Simulation summary

LDA predicts that the (100) surface of SrRu2Ge2 in I4/mmm (8.6 Å film) has a DOS near E_F (about ±0.2 eV) of 0.618 states/eV per atom.

GGA-PBEsol predicts that the (100) surface of PtNi6Zn2 in C2/m (11.3 Å film) has a DOS near E_F (about ±0.2 eV) of 1.274 states/eV per atom, a spin polarization P close to the Fermi level of -58.31 % and a largest local spin magnetic moment μ_spin of 0.673 Bohr magnetons.